Calculated properties

r²SCAN+rVV10 gives Tl2LiSbS4 in I-4 an in-plane (ab) electron effective mass of 1.8 m0 and an effective mass of electrons along the crystallographic c axis of 0.74 m0. r2SCAN predicts that Cu4Pt7Rh in P-3m1 has a g(E_F) of 0.91 per eV per atom.